First-principles data

compound; symmetry; functional; remark; calculated Eg [eV]
Na6W6O19(SeO3)2; C2, No. 5; HSE06 hybrid DFT; -; 3.5
beta-Li2TiO3; C2/c; GW (G0W0 from r2SCAN); -; 5.3
RbAgTmCl5; C2/c, No. 15; HSE06 hybrid DFT; 4f levels left out; 4.9
C14H14O3P2S; P-1, No. 2; HSE06 hybrid DFT; -; 4.3
Cu2In2SiS6; Cc, No. 9; HSE06 hybrid DFT; -; 1.7
FrNd(SO4)2; P-3; HSE06 hybrid DFT; 4f levels left out; 7.1
CaNi2P4; Fddd; HSE06 hybrid DFT; -; 0.0
Cs4La3AcTe8; R-3m; r2SCAN+rVV10; -; 1.9
Ti3ICl7; Cm, No. 8; HSE06 hybrid DFT; -; 1.2
LiHgCl3; Cmc2_1, No. 36; HSE06 hybrid DFT; -; 3.2
C18H32Cl2CoN12O4; P-1; r2SCAN+rVV10; -; 1.8
Y2TiPt3Ge4; P-4m2; HSE06 hybrid DFT; -; 0.0
La2Fe3; P-3m1, No. 164; HSE06 hybrid DFT; -; 0.0
Co2S3; Pbcn; HSE06 hybrid DFT; -; 0.8
La4CuMn3O12; P-1, No. 2; r2SCAN+U; -; 0.0
Zr4BBr6; Pbam, No. 55; r2SCAN+rVV10; -; 0.0